DFT results

[LDA] GaAlPBi [Pmm2] (remark: without LO-TO splitting): highest zone-center phonon = 392 cm-1
[HSE06] ordered CdSe0.25Te0.75 [No. 123] (remark: without LO-TO splitting): highest zone-center phonon = 137 cm-1